Simulation summary

Within HSE06 hybrid DFT, a vacant O site near the interface of SiO₂ on both polar faces of Al₀.₂₅Ga₀.₇₅N (Al₀.₂₅Ga₀.₇₅N(0001) metal face/a-SiO₂ interface 1, 1.4 Å into the SiO₂, mixed site with 1 Ga and 2 Si bonds) (remark: one site in one model; one charge is only metastable; includes a wider rearrangement of the stack; not converged with the cell's size; this method missed its lab check) is found to have a transition level above valence band of Al0.25Ga0.75N (0/-1) of 3.76 eV, a transition level below conduction band of Al0.25Ga0.75N (0/-1) of -0.04 eV, a transition level above valence band of amorphous SiO2 (0/-1) of 4.76 eV and a transition level below conduction band of amorphous SiO2 (0/-1) of 2.71 eV. Within HSE06 on r2SCAN geometries, a Zn atom (bonded to 4 O; 3.19 Å from the defect) at interstitial H (charge -1; as H on metal; nearest metals Zn at 1.8 Å, In at 2.0 Å, Zn at 2.8 Å, Zn at 3.0 Å and In at 3.0 Å) in amorphous In-Zn-O with In:Zn = 1:2 (remark: such values missed their lab check; a learned potential made the glass; usually not the lowest form at this charge) is found to have a quadrupole coupling C_Q of ⁶⁷Zn of 18.7 MHz. Within r2SCAN on r2SCAN+rVV10 geometries, a Cl atom (in AlClHO; bonded to Al; accepting an H bond from O) of the adsorbed product of the step O-AlMeCl* + H2O → O-AlCl(OH)* + CH4 (earlier: AlMe2Cl monomer binds at O-H and loses Me as CH4) on (0001) face of hexagonal-phase La₂O₃ after hydroxylation, with OH at an areal density of 10.0 nm⁻² (surface coverage 0.83 nm⁻²) (remark: one of several forms of this termination; the surface is metastable, as it has a lower form; the product may have lower forms; a little less sure, as it converged slowly) is found to have a Bader charge of Cl (with the core hole, counting its charge) of 0.00 e and an adsorbate's gain of Bader electrons with the core hole (which overstates the charge transfer) of 0.13. the first transition state in the aqueous cleavage of the Si-O bond of Si(GeH3)3-OH (a cluster model of SiGe) by OH⁻ (3 further explicit waters, etchant at 1 mol/L, associative path; at this point: Si-O forms and H transfer) was studied in B3LYP-D4/C-PCM, where its Si-O distance (bond to the leaving group) equals 1.699 Å, its magnitude of the imaginary frequency equals 649 cm-1, its Si-O distance (forming bond) equals 2.858 Å and its angle between the forming bond and the bond to the leaving group equals 177 degrees. Within DFT (PBEsol), the band of the C-C stretch of CH3 bonded to C (mixed with the C-C stretch of CH2 bonded to C and Si; one mode per cell) at the reacting site after the step O-H* + Si(nPr)(OMe)3 → O-Si(nPr)(OMe)2* + MeOH on α-cristobalite SiO2(101) with 4.9 single silanols per nm² (1.6 nm² cell) (remark: not checked against measurements; the product may have lower forms) is found to have an infrared intensity (per cell, field normal to the surface) of 5.0 km/mol. Within binary-encounter-Bethe (BEB) theory on G0W0 levels//ωB97X-D3(BJ), gaseous YO (name: yttrium monoxide) (remark: not checked against measurements) is found to have a total electron-impact ionization cross section at 50 eV of 7.75 Å², a total electron-impact ionization cross section at 70 eV of 7.80 Å², a total electron-impact ionization cross section at 100 eV of 7.40 Å², a total electron-impact ionization cross section at 200 eV of 5.77 Å², a total electron-impact ionization cross section at 500 eV of 3.38 Å² and a total electron-impact ionization cross section at 1000 eV of 2.05 Å². A C atom (in C8H21N2Si; bonded to 3 H and C; one of 6 alike) of reacted SiH2(NHtBu)2 (split into C8H21N2Si (on Si) and H (on Si)) on bare Si(100), with buckled dimers (p(2×2)) (coverage 0.42 per nm²) was studied in r2SCAN on r2SCAN+rVV10 geometries (remark: other products may be lower), where its Bader charge of C (ground state) equals -0.05 e, its Bader charge of C (with the core hole, counting its charge) equals -1.13 e, its adsorbate's gain of Bader electrons with the core hole (which overstates the charge transfer) equals 0.23 and its range of the initial-state C 1s shifts over the like atoms (highest less lowest) equals 0.46 eV. An O atom (bonded to Ru, and to Ga of the surface; one of 2 alike) of intact adsorbed RuO4 on bare GaAs(110) (coverage 0.74 per nm²) was studied in r2SCAN ΔSCF on r2SCAN+rVV10 geometries (remark: not checked against measurements; partly dissociated, with a bond stretched by over 18%; a bond of the surface opens), where its core-level O 1s binding-energy shift (relative to O bonded to Ru in gaseous RuO4) equals -4.94 eV, its initial-state part of the O 1s shift (relative to O bonded to Ru in gaseous RuO4) equals -2.49 eV and its final-state (screening) part of the O 1s shift (relative to O bonded to Ru in gaseous RuO4) equals -2.45 eV.